{"formula": "InAl3As4", "sg": "P-43m, no. 215", "case": "Ni_Al, alloy with an ordered atomic arrangement", "xc": "DD-RSH-CAM", "closest nickel–arsenic distance, charge state 0 [angstrom]": 2.47, "off-center displacement of Ni (charge state 0) [angstrom]": 0.01, "closest nickel–arsenic distance, charge state -1 [angstrom]": 2.48, "off-center displacement of Ni (charge state -1) [angstrom]": 0.11}
{"formula": "Ga7AlAs8", "sg": "F-43m, no. 216", "case": "Ni_Al, alloy with an ordered atomic arrangement", "xc": "HSE06 hybrid DFT", "closest nickel–arsenic distance, charge state 0 [angstrom]": 2.37, "off-center displacement of Ni (charge state 0) [angstrom]": 0.07, "closest nickel–arsenic distance, charge state -1 [angstrom]": 2.40, "off-center displacement of Ni (charge state -1) [angstrom]": 0.09, "closest nickel–arsenic distance, charge state -2 [angstrom]": 2.35, "off-center displacement of Ni (charge state -2) [angstrom]": 0.08}